Calculated properties

S2 Se1 Sr8 Te5 [Immm, orthorhombic]
functional: MACE-MPA-0+D3(BJ) (machine-learned potential)
arithmetic mean of the Voigt and Reuss shear moduli: 25.37 GPa
Hill Young's modulus EH: 62.77 GPa
maximum zone-centre phonon frequency ω_max of the modelled cell: 168.9 cm⁻¹
mixing energy relative to Sr4SSe3 and Sr4STe3 in the Cmmm structure: 21.30 meV/atom
Poisson's ratio (Voigt–Reuss–Hill average): 0.237
polycrystalline longitudinal sound velocity: 3.985 km s⁻¹